First-principles data

Calculations on As2 Mn1 Ru1 Sr1 in I-4m2 with r2SCAN meta-GGA yield an intraband plasma frequency of 2.57 eV, an rms electron group velocity at EF of 3.40 ×10⁵ m/s, a bulk resistivity × electron mean free path of 26.9 ×10⁻¹⁶ Ω m², a lowest free-carrier plasma energy of 2.02 eV, a maximum Drude plasma frequency of 2.80 eV and an electrical resistivity times electron mean free path (ρ·λ) for transport along the best axis of 22.9 ×10⁻¹⁶ Ω m². With r2SCAN meta-GGA, we obtain for LiMgGe in Pmmn an intraband plasma frequency of 5.59 eV, an rms electron group velocity at EF of 12.3 ×10⁵ m/s, a bulk resistivity × electron mean free path of 20.4 ×10⁻¹⁶ Ω m², a lowest free-carrier plasma energy of 1.33 eV, a maximum Drude plasma frequency of 8.69 eV and an electrical resistivity times electron mean free path (ρ·λ) for transport along the best axis of 9.32 ×10⁻¹⁶ Ω m². Calculations on Am1 H4 Mg1 in Cmc2_1 with r2SCAN meta-GGA yield an intraband plasma frequency of 0.75 eV, an rms electron group velocity at EF of 1.86 ×10⁵ m/s, a bulk resistivity × electron mean free path of 175 ×10⁻¹⁶ Ω m², a lowest free-carrier plasma energy of 0.53 eV, a maximum Drude plasma frequency of 0.93 eV and an electrical resistivity times electron mean free path (ρ·λ) for transport along the best axis of 122 ×10⁻¹⁶ Ω m². With r2SCAN meta-GGA, we obtain for La5YGa6 in Cmmm an intraband plasma frequency of 3.30 eV, an rms electron group velocity at EF of 5.00 ×10⁵ m/s, a bulk resistivity × electron mean free path of 26.5 ×10⁻¹⁶ Ω m², a lowest free-carrier plasma energy of 3.14 eV, a maximum Drude plasma frequency of 3.47 eV and an electrical resistivity times electron mean free path (ρ·λ) for transport along the best axis of 24.2 ×10⁻¹⁶ Ω m². Calculations on In2 Mg1 Ru1 in Cmcm with r2SCAN meta-GGA yield an intraband plasma frequency of 2.60 eV, an rms electron group velocity at EF of 4.43 ×10⁵ m/s, a bulk resistivity × electron mean free path of 35.4 ×10⁻¹⁶ Ω m², a lowest free-carrier plasma energy of 1.99 eV, a maximum Drude plasma frequency of 3.36 eV and an electrical resistivity times electron mean free path (ρ·λ) for transport along the best axis of 22.5 ×10⁻¹⁶ Ω m². Calculations on La2 Pd4 Rh1 Sb3 in P-4m2 with r2SCAN meta-GGA yield an intraband plasma frequency of 3.36 eV, an rms electron group velocity at EF of 3.55 ×10⁵ m/s, a bulk resistivity × electron mean free path of 16.9 ×10⁻¹⁶ Ω m², a lowest free-carrier plasma energy of 1.97 eV, a maximum Drude plasma frequency of 3.87 eV and an electrical resistivity times electron mean free path (ρ·λ) for transport along the best axis of 13.1 ×10⁻¹⁶ Ω m². With r2SCAN meta-GGA, we obtain for Cd1 Dy1 Ni4 in F-43m an intraband plasma frequency of 3.39 eV, an rms electron group velocity at EF of 3.53 ×10⁵ m/s, a bulk resistivity × electron mean free path of 16.0 ×10⁻¹⁶ Ω m² and a degree of spin polarization of the current of -29 %. With r2SCAN meta-GGA, we obtain for Ag1 Mg4 Pt1 in C2/m an intraband plasma frequency of 6.48 eV, an rms electron group velocity at EF of 10.1 ×10⁵ m/s, a bulk resistivity × electron mean free path of 12.3 ×10⁻¹⁶ Ω m², a lowest free-carrier plasma energy of 5.79 eV, a maximum Drude plasma frequency of 7.11 eV and an electrical resistivity times electron mean free path (ρ·λ) for transport along the best axis of 10.8 ×10⁻¹⁶ Ω m².